According to rev-vdW-DF2, the elementary step SiH3CH3* → SiH2CH3* + H* on the Co/Si-terminated CoSi(100) surface precovered by 2.6 acac nm⁻² (1.56 nm² cell, acac: acetylacetonate) (remark: not checked against measurements) has a reaction energy for separately adsorbed reactants and products of 0.15 eV.